First-principles data

* Bi2SF4 (space group P4_2/mnm): r²SCAN B/G 2.36, longitudinal speed of sound 4.48 km s⁻¹, shear sound velocity 2.33 km s⁻¹, Debye-averaged speed of sound 2.60 km s⁻¹, Debye temperature θD 316 K, κ_min 0.84 W/(m·K)